M11-L predicts that a neutral hydrogen interstitial defect (H_i) in HgRbCsF6 (space group P3m1, no. 156) (27 atoms/cell) (remark: doubtful: the cells may differ in a second way, such as a distortion that only some of them made, so their differences needn't come from the stated change) has a density of states within about 0.4 eV of the Fermi energy of 0.408 states/eV per atom.
DFT-r2SCAN gives cubic AgNb<sub>3</sub> (space group Fm-3m, #225) a density of states within about 0.4 eV of the Fermi energy of 0.943 states/eV per atom, a G<sub>VRH</sub> of 34.25 GPa, a polycrystalline Young's modulus (Hill) of 96.29 GPa, a ΔE<sub>mix</sub> vs. Im-3m Nb and Im-3m Ag of 290.6 meV/atom, a ν (Hill average) of 0.406 and a longitudinal wave velocity of the polycrystalline aggregate of 4.895 km/s.
rSCAN predicts that orthorhombic RuTiSi (space group Pnma, #62) (remark: doubtful: the average over energy may be far from the value at the Fermi level itself, and can even change the other way) has a density of states within about 0.4 eV of the Fermi energy of 0.458 states/eV per atom.
DFT-PBEsol gives Zn substituting for Pd (next to 4 Pd and 8 Pt) in IrPt4Pd3 (space group C2/m) (1 in 12) a density of states within about 0.4 eV of the Fermi energy of 1.343 states/eV per atom.
r2SCAN+D3(BJ)-ATM gives a Ta substitutional on Y (next to 12 Si) in hexagonal RhY<sub>2</sub>Si<sub>3</sub> (space group P6<sub>3</sub>/mmc, #194) (1 in 8) a density of states within about 0.4 eV of the Fermi energy of 0.285 states/eV per atom.
HSEsol predicts that Cl substituting for S (site 3 of 4) in PtSTe (space group Pm) (1 in 16) has a density of states within about 0.4 eV of the Fermi energy of 0.240 states/eV per atom.
DFT-HSE06 gives Cu substituting for Ti in C15 TiCo2 (space group Fd-3m) (1 in 8) a density of states within about 0.4 eV of the Fermi energy of 0.804 states/eV per atom.
v2-sregTM predicts that tetragonal Al<sub>4</sub>Au<sub>2</sub>YSi (space group P4/nmm, #129) has a density of states within about 0.4 eV of the Fermi energy of 0.228 states/eV per atom.
DFT-PBEsol predicts that Sr substituting for Y in YAgCu (space group I4mm) (1 in 9) has a density of states within about 0.4 eV of the Fermi energy of 0.417 states/eV per atom.
DFT-PBEsol predicts that a neutral Pt vacancy (next to 10 Fe and 2 Mn) in orthorhombic Pt<sub>3</sub>Fe<sub>8</sub>Mn (space group Cmmm, #65) (24-atom cell) (remark: not the ground state) has a density of states within about 0.4 eV of the Fermi energy of 1.298 states/eV per atom, a spin polarization near the Fermi level of -26.31 %, a net spin magnetisation per cell of 49.97 μ_B and a largest atomic spin magnetic moment of 3.148 μ_B.
DFT-PBEsol predicts that hexagonal Co<sub>2</sub>Si (dicobalt silicide) (space group P6<sub>3</sub>/mmc, #194) has a density of states within about 0.4 eV of the Fermi energy of 1.088 states/eV per atom.
DFT-r2SCAN gives a neutral Sc antisite on the Ba site in cubic HfScBa<sub>2</sub>O<sub>6</sub> (space group Fm-3m, #225) (30-atom cell) a density of states within about 0.4 eV of the Fermi energy of 0.588 states/eV per atom.
HSEsol gives WRhPtNi (space group I-4m2) a density of states within about 0.4 eV of the Fermi energy of 0.417 states/eV per atom.
DFT-PBEsol predicts that a Bi substitutional on Ca in infinite-layer CuCaO<sub>2</sub> (1 in 8) has a density of states within about 0.4 eV of the Fermi energy of 0.164 states/eV per atom.
OFR2 predicts that a neutral Pd self-interstitial in tetragonal Pd<sub>5</sub>LaCaAs<sub>2</sub> (space group P4/mmm, #123) (36-atom cell) has a density of states within about 0.4 eV of the Fermi energy of 0.382 states/eV per atom.
OFR2 gives a neutral Si vacancy (site 8 of 9) in rhombohedral SnGe<sub>4</sub>Si<sub>9</sub> (space group R3m, #160) (42-atom cell) a density of states within about 0.4 eV of the Fermi energy of 0.129 states/eV per atom.
optPBE-vdW predicts that a Ru substitutional in bcc niobium (1 in 32) has a density of states within about 0.4 eV of the Fermi energy of 1.362 states/eV per atom.
DFT-PBEsol gives tetragonal Sn<sub>3</sub>Pd<sub>7</sub>Mn<sub>2</sub> (space group I4/mmm, #139) (remark: doubtful: it relaxed to a cell whose proportions differ from the given one's by over 8%) a density of states within about 0.4 eV of the Fermi energy of 0.462 states/eV per atom, a spin polarization near the Fermi level of -13.55 % and a largest atomic spin magnetic moment of 3.935 μ_B.
SOGGA predicts that orthorhombic Co<sub>3</sub>Ir<sub>3</sub>WNb (space group Amm2, #38) has a density of states within about 0.4 eV of the Fermi energy of 0.751 states/eV per atom, a spin polarization near the Fermi level of -3.15 % and a largest atomic spin magnetic moment of 0.441 μ_B.
r2SCAN+SOC gives tetragonal Pt<sub>4</sub>IrMg<sub>5</sub> (space group P4/mmm, #123) (remark: doubtful) a density of states within about 0.4 eV of the Fermi energy of 0.343 states/eV per atom.
rMS-RPBEl gives a Ge substitutional on Ti in AlB2-type titanium diboride (space group P6/mmm, #191) (1 in 8) a density of states within about 0.4 eV of the Fermi energy of 0.220 states/eV per atom.
SCAN gives AgCu2 (space group Fd-3m) a density of states within about 0.4 eV of the Fermi energy of 0.295 states/eV per atom.
DFT-r2SCAN predicts that Mg substituting for Zn (site 3 of 3) in Sr5Zn6 (space group C2/m) (1 in 18) has a density of states within about 0.4 eV of the Fermi energy of 0.793 states/eV per atom.
DFT-PBEsol gives SrCuO2 (space group Cmmm) a density of states within about 0.4 eV of the Fermi energy of 0.210 states/eV per atom, a G<sub>VRH</sub> of 71.01 GPa, a polycrystalline Young's modulus (Hill) of 178.6 GPa, a ν (Hill average) of 0.258, a longitudinal wave velocity of the polycrystalline aggregate of 6.081 km/s and a transverse sound velocity v<sub>t</sub> of the polycrystalline aggregate of 3.474 km/s.